Calculated properties

At the ωB97M-V//ωB97X-D3(BJ) level, the gas-phase dissociation SbCl2(NMe2)⁺ → SbCl(NMe2) + Cl⁺ (remark: not checked against measurements) shows a dissociation energy at 0 K of 8.36 eV. At the rev-vdW-DF2 level, selenium ad-atom on a single freestanding sheet of 2H-phase WS2 (remark: such values missed their lab check) shows a transition level above valence band (0/-1) of 2.17 eV, a transition level below conduction band (0/-1) of -0.31 eV and a transition level relative to the vacuum level (0/-1) of -3.76 eV. At the PBE0-D3(BJ) on r²SCAN+rVV10 geometries level, the reaction Si-H + HF → Si-F + H2 of one molecule with one Si-H bond in amorphous H12Si108 (a-Si:H, 10 at.% H) (at one 1.49 Å bond picked for a low transition state, with the attacked Si bonded to H at 1.49, H at 1.49, Si at 2.30 and Si at 2.30 Å, and the leaving H to Si at 1.49 Å, the 1st of 2 such) (remark: a learned potential made the glass) shows a calculated gap of the cell at Γ (before the molecule comes) of 2.33 eV, a calculated gap of the cell at Γ (with the molecule beside it, before it reacts) of 2.33 eV and a calculated gap of the cell at Γ (in the product) of 2.32 eV. According to r²SCAN+rVV10, HfI4 on α-quartz SiO2(0001) with 9.7 geminal silanols per nm² (adsorbed as the whole molecule, 0.70 per square nanometre) has a deformation energy of the surface of 0.31 eV, a deformation energy of the adsorbate of 0.43 eV, an interaction energy of the deformed adsorbate and surface of -1.69 eV, a nonlocal dispersion term of the adsorption energy of -0.55 eV, a zero-point energy change on adsorption of 0.01 eV and a highest harmonic wavenumber of the adsorbate of 205 cm-1.